Computed values

compound & symmetry & case & method & remark & result \\
\hline
CeCuHf2N4 & Cmcm & - & PBEsol & - & volume 12.0 Å³/atom \\
MnPtS$_4$ & #12 & - & BEEF-vdW & - & volume 21.0 Å³/atom \\
Cs$_5$CoSO$_2$ & #123 & - & PBEsol+SOC & doubtful & mean electron effective mass 0.62 m_e \\
ordered Ge$_{0.5}$Si$_{0.5}$O$_2$ & #109 & +3% (001) biaxial strain, out-of-plane dimension fixed & GW (G0W0 from PBE) & - & calculated band gap 4.95 eV \\
C$_{18}$H$_{22}$As$_2$O$_4$ & #2 & - & rVV10 & - & calculated band gap 2.55 eV \\
ordered Cu$_3$VS$_2$Te$_{0.5}$Se$_{1.5}$ & #8 & (001) in-plane biaxial strain of +1% & mBEEF & - & calculated smallest direct gap 1.056 eV \\
CrBr2 & C2/m & - & r2SCAN+rVV10 & - & bulk modulus 20 GPa \\
Pb4CdTe5 & I4/mmm & +1% biaxial strain in the (001) plane & r²SCAN & - & calculated smallest direct gap 1.139 eV \\